Calculated properties

At the HSE06 hybrid DFT level, Ti2BP [P63/mmc] (remark: without LO-TO splitting) shows a highest optical phonon frequency at Γ of 607 1/cm. According to SevenNet-0 (machine-learned potential), Sr₂BiCl₂ [No. 139] (remark: without LO-TO splitting) has a highest optical phonon frequency at Γ of 203 1/cm. According to DFT-LDA, Ti₂SiC [No. 123] (ε_[100] = +0.5%, uniaxial) (remark: without LO-TO splitting) has a highest optical phonon frequency at Γ of 562 1/cm. According to r2SCAN meta-GGA, YGaAlN₃ [No. 186] (remark: without LO-TO splitting) has a highest optical phonon frequency at Γ of 777 1/cm.